| Compound | Symmetry | Case | Functional | Result | measured |
|---|---|---|---|---|---|
| monoclinic O₃V₂ (100) | C2/m, monoclinic | thickness t = 9.9 Å | PBEsol | workfunction 5.04 eV | O3V2 (R-3c): work function = 4.9 eV (average for clean surface) |
| TiMo7 | P2/m | neutral Mo vacancy (site 2 of 4), 32-atom cell | v2-sregTM | DOS near E_F (about ±0.4 eV) 0.730 states/eV per atom | - |
| HfSc5Rh4In6 | Amm2 | - | PBEsol+DMFT | largest long-lived d-shell local moment in the paramagnetic state 0.029 μB; maximum instantaneous local moment of a d shell 1.178 μB; m*/m_band 1.021 | - |
| orthorhombic NbNi₂Rh (100) | Pmmn, orthorhombic | thickness t = 8.5 Å | PBEsol | DOS near E_F (about ±0.2 eV) 0.886 states/eV per atom | - |
| AcZnPO | P4/nmm | (100) surface, 14.3 Å film | PBEsol | theoretical band gap 0.83 eV | - |
| tetragonal GaRuScZr (110) | P4mm, tetragonal | thickness t = 9.2 Å | r2SCAN | surface energy 1.76 J m-2 | - |
| monoclinic O₇V₂Y₂ (110) | C2/m, monoclinic | thickness t = 10.7 Å | MACE-MPA-0+D3(BJ) (machine-learned potential) | surface energy 1.04 J m-2 | - |
| Mn2FeNi | Cm | - | PBEsol | cell volume per atom 10.2 Å^3/atom | - |